Formula; Space group; Theory; Cell volume per atom [Å^3/atom]
Hf2Zr2Os2PdPtSb4; R3m; DFT-r2SCAN; 21.3